## hexagonal Pb<sub>3</sub>BeO<sub>4</sub> in P6<sub>3</sub>
DFT-HSE06 results
computed band-gap energy: 3.41 eV